Compound	Space group	expt.	Functional	Remark	Result
Fe-Pt compound FePt3	I4/mmm	FePt3 (phase not stated): ordered moment 3.3 μB (for Fe)	OFR2	-	DOS within ~0.2 eV of EF 0.999 states/eV per atom; mean magnitude of the group velocity on the Fermi surface 2.801 10⁵ m/s; near-EF spin polarization -3.08 %; max. atomic spin moment ms 3.241 μ_B
Ba4Si3GeO12	P1	-	r²SCAN	-	εs 13.8
W-Pt-Cu compound WPt2Cu	P4/mmm	-	HSE06	-	elastic Debye temperature θD 343.6 K
TaNiAl	P-6m2	-	r²SCAN	-	density ρ 10.32 g cm⁻³; mean nearest-neighbor separation 2.533 Å; unit cell dimension a 4.159 Å; cell parameter along the c axis 2.864 Å; average distance from the Al site to its 3 nearest neighbors 2.401 Å
Ta5NbN10 (tantalum niobium nitride)	Amm2	-	HSE06	-	average volume per atom 12.7 Å3/atom
Hf-Ru compound Hf3Ru	Immm	-	PBEsol	-	softest optical mode frequency at q = 0 (negative if unstable) 90.41 cm^-1
ScGeTe3	P-31m	-	r2SCAN+D3(BJ)	-	density ρ 5.347 g cm⁻³; mean nearest-neighbor separation 2.617 Å; unit cell dimension a 7.083 Å; cell parameter along the c axis 7.154 Å; average distance from the Ge site to its 4 nearest neighbors 2.531 Å
Sn6S2Se3Te	C2/m	-	PBEsol	without LO-TO splitting	highest optical phonon frequency at Γ 173 cm^-1